Simulation summary

diamond cubic Si [Fd-3m], Ag on Si's site next to interstitial H, net spin 2 μB at charge 0 and 1 μB at charge -1 by HISS (remark: the spin is unsure; this method missed its lab check) -> (0/−) level relative to the valence band maximum 0.96 eV, (0/−) level's depth below the conduction band minimum 0.46 eV
polar orthorhombic HfO2 [#29], Ru_Hf center by DD-RSH-CAM (remark: not converged with the cell's size; less sure for a partly filled d or f shell; the carriers may be the host's own; a charge may not be stable) -> (4+/3+) level relative to the valence band maximum 0.50 eV, (4+/3+) level's depth below the conduction band minimum 6.60 eV
HfZrO4 [Cmmm], As on Zr's site by HSE (remark: the host's gap may be too narrow; this method missed its lab check) -> (+/−) level relative to the valence band maximum 2.79 eV, (+/−) level's depth below the conduction band minimum 2.53 eV
fluorine adatom on free-standing single-layer 1T-ZrS2 by rev-vdW-DF2 (remark: a shallow level, mostly set by the cell's size; depends on the cell's size; one charge is never the lowest in HSE06 (negative U); such values missed their lab check) -> (0/−) level relative to the valence band maximum 0.20 eV, (0/−) level's depth below the conduction band minimum 0.94 eV, (0/-1) transition level referenced to vacuum -6.40 eV
substitutional defect Nb_Mo in an unsupported 2H-MoS2 sheet one monolayer thick by r2SCAN+rVV10 with spin–orbit coupling (remark: such values missed their lab check) -> (+/0) level relative to the valence band maximum -0.32 eV, (+/0) level's depth below the conduction band minimum 2.05 eV, (+1/0) transition level referenced to vacuum -6.44 eV, (0/−) level relative to the valence band maximum 0.50 eV, (0/−) level's depth below the conduction band minimum 1.23 eV, (0/-1) transition level referenced to vacuum -5.62 eV
hafnium adatom on a single layer of InSe in vacuum, with no substrate by r2SCAN+rVV10 (remark: the same atoms are lower as another defect; such values missed their lab check) -> (+/0) level relative to the valence band maximum 0.54 eV, (+/0) level's depth below the conduction band minimum 1.54 eV, (+1/0) transition level referenced to vacuum -5.73 eV
3C-SiC [F-43m], interstitial K by r2SCAN with HSE06 band edges (remark: a lower state may be missing) -> (+/0) level relative to the valence band maximum 2.09 eV, (+/0) level's depth below the conduction band minimum 0.14 eV
titanium adatom on free-standing single-layer 1T-SnSe2 by r2SCAN+rVV10 with spin–orbit coupling (remark: depends on the cell's size; a carrier spreads over the cell; such values missed their lab check) -> (2+/+) level relative to the valence band maximum 0.15 eV, (2+/+) level's depth below the conduction band minimum 0.92 eV, (+2/+1) transition level referenced to vacuum -6.14 eV
freestanding 2H-phase WSe2 monolayer with one W atom replaced by Nb under 2% in-plane biaxial tension by r2SCAN+rVV10 with spin–orbit coupling (remark: a carrier spreads over the cell; such values missed their lab check) -> (0/−) level relative to the valence band maximum 0.37 eV, (0/−) level's depth below the conduction band minimum 0.80 eV, (0/-1) transition level referenced to vacuum -4.80 eV
α-quartz SiO2, Cu_i center, μ_tot(q = 0) = 1 μB, μ_tot(q = -1) = 0 μB, q = 0 in a metastable atomic configuration by HSE (remark: one charge is never the lowest (negative U)) -> (0/−) level relative to the valence band maximum 3.82 eV, (0/−) level's depth below the conduction band minimum 4.00 eV
interstitial Cu atom in amorphous hydrogenated silicon carbonitride, a-SiCN:H, containing 21 at.% H, mean over the most stable site of each cell by DD-PBE0 on r2SCAN geometries (remark: not checked against measurements; the glass is a bond-switching model; charge or spin leaves the guest in some cells; the guest binds to a flaw of the glass in some cells) -> (+/0) level relative to the valence band maximum 2.16 eV
2H-MoSe2 [P63/mmc], Zn on Mo's site by r2SCAN+rVV10 with HSE06 band edges -> (−/2−) level relative to the valence band maximum 1.05 eV, (−/2−) level's depth below the conduction band minimum 0.34 eV
anatase TiO2, Mo_i center by r2SCAN with HSE06 band edges (remark: a lower state may be missing; less sure for a partly filled d or f shell; the host's gap is unsure) -> (3+/2+) level relative to the valence band maximum 3.00 eV, (3+/2+) level's depth below the conduction band minimum 0.63 eV
Cl_S substitution with a neighbouring V_S on the far side of free-standing 1L 2H-WS2 by HSE (remark: such values missed their lab check) -> (+/0) level relative to the valence band maximum 0.93 eV, (+/0) level's depth below the conduction band minimum 1.44 eV, (+1/0) transition level referenced to vacuum -5.19 eV, (0/−) level relative to the valence band maximum 2.10 eV, (0/−) level's depth below the conduction band minimum 0.26 eV, (0/-1) transition level referenced to vacuum -4.01 eV
β-Si3N4 [P63/m], Ce on Si's site by DD-RSH-CAM (remark: less sure for a partly filled d or f shell; the carriers may be the host's own; a charge may not be stable; not checked against measurements) -> (−/3−) level relative to the valence band maximum 6.43 eV, (−/3−) level's depth below the conduction band minimum 0.45 eV
monoclinic ZrO2 [#14], Cr_Zr center, spin magnetic moments of 2 and 3 μB in charge states 0 and -1, respectively by DD-r2SCAN -> (0/−) level relative to the valence band maximum 1.67 eV, (0/−) level's depth below the conduction band minimum 4.34 eV
hawleyite (CdS), Ru_Cd center by G0W0@r2SCAN + r2SCAN relaxation energies (remark: less sure for a partly filled d or f shell; not converged with the cell's size; not checked against measurements) -> (2+/+) level relative to the valence band maximum 1.04 eV
tin on the nitrogen site in freestanding monolayer h-BN by r2SCAN+rVV10 with spin–orbit coupling (remark: such values missed their lab check) -> (+/0) level relative to the valence band maximum 0.75 eV, (+1/0) transition level referenced to vacuum -5.29 eV, (0/−) level relative to the valence band maximum 3.15 eV, (0/-1) transition level referenced to vacuum -2.89 eV
sapphire (Al2O3), Au_Al center, most stable geometry for each charge state by DD-r2SCAN (remark: not checked against measurements) -> (0/−) level relative to the valence band maximum 4.77 eV, pressure derivative of the (0/-1) level position above the valence-band maximum 17 meV/GPa, d(E_C − E_T)/dp, 0/-1 level 33 meV/GPa
wurtzite GaN, V_N–In_Ga, spin magnetic moments of 0 and 1 μB in charge states +1 and 0, respectively by r²SCAN (remark: one charge would lose its carrier to a band; this method missed its lab check) -> (+/0) level relative to the valence band maximum 2.39 eV, (+/0) level's depth below the conduction band minimum -0.03 eV
CuAu-ordered AlGaAs2, Ge_Al center, ordered alloy by HSE (remark: this method missed its lab check) -> (+/0) level relative to the valence band maximum 1.76 eV, (+/0) level's depth below the conduction band minimum 0.09 eV
cubic TiSrO3, As_O center by r2SCAN with HSE06 band edges (remark: the host's gap is unsure; this method missed its lab check) -> (3+/+) level relative to the valence band maximum 2.43 eV, (3+/+) level's depth below the conduction band minimum 0.90 eV, (+/−) level relative to the valence band maximum 2.53 eV, (+/−) level's depth below the conduction band minimum 0.81 eV
zinc-blende SiGe [#216], H_i–Ga_Si, ordered alloy, lowest-energy configuration for each charge state by HSE (remark: the pair may not be bound; not checked against measurements) -> (0/2−) level relative to the valence band maximum 1.06 eV, pressure derivative of the (0/-2) level position above the valence-band maximum -21 meV/GPa, d(E_C − E_T)/dp, 0/-2 level 4 meV/GPa
In3AlAs4 [P-43m], C on In's site, an ordered alloy by HSE06 + a hydrogenic model with r2SCAN's band mass (remark: spin-orbit coupling matters here, and is left out; this method missed its lab check) -> (+/0) level relative to the valence band maximum 1.04 eV, (+/0) level's depth below the conduction band minimum 0.00 eV